Computed values

clean tungsten (110) surface, reaction SiH(NMe2)3 → SiH(NMe2)2* + NMe2* (SiH(NMe2)3 = tris(dimethylamino)silane) at a full inhibitor layer of (dimethylamino)trimethylsilane (bound by SiMe3(NMe2) → SiC5H14N* + ½ H2; 2.0 per nm²), 1.48 nm² supercell, gas pressure 10 Pa / transition-state theory on r2SCAN+rVV10 (remark: not checked against measurements; an unconfirmed saddle; other bonds change too; the inhibitors move aside, over an unknown barrier; with estimated vibrations) / log₁₀ of the Arrhenius prefactor for the surface reaction starting from the adsorbed state, in s⁻¹, at 250 °C: 10.3 / lg(k/s⁻¹) for the reaction starting from the adsorbed state, 250 °C: -1.5
amorphous SiO₂ with 4.1 OH/nm², reaction O-H* + Mo(cht)(CO)3 → O-Mo(CO)3(cht·H)* (Mo(cht)(CO)3 = tricarbonyl(cycloheptatriene)molybdenum) at a full inhibitor layer of trimethoxy(propyl)silane (bound by Si(nPr)(OMe)3 + H* → SiC5H13O2* + CH4O; 2.8 per nm²), 1.45 nm² supercell, gas pressure 10 Pa / transition-state theory on r2SCAN+rVV10 (remark: not checked against measurements; from a constrained structure, not a true saddle; one patch of a glass that a learned potential made; the slab has a lower form; with estimated vibrations) / log₁₀ of the Arrhenius prefactor for the surface reaction starting from the adsorbed state, in s⁻¹, at 250 °C: 12.6 / lg(k/s⁻¹) for the reaction starting from the adsorbed state, 250 °C: -14.1
amorphous Al₂O₃ with 7.2 OH/nm², reaction [C5H7O2]* + Hf(NMe2)4 → NMe2* + [C5H7O2]Hf(NMe2)3* (Hf(NMe2)4 = tetrakis(dimethylamido)hafnium) at a full inhibitor layer of acetylacetone (enol) (bound by Hacac + OH* → C5H7O2* + H2O; 3.6 per nm²), less one molecule per cell,, 1.11 nm² supercell, gas pressure 10 Pa / transition-state theory on r2SCAN+rVV10 (remark: not checked against measurements; an unconfirmed saddle; one patch of a glass that a learned potential made; the slab has a lower form; with estimated vibrations) / log₁₀ of the Arrhenius prefactor for the surface reaction starting from the adsorbed state, in s⁻¹, at 250 °C: 7.6 / lg(k/s⁻¹) for the reaction starting from the adsorbed state, 250 °C: -15.6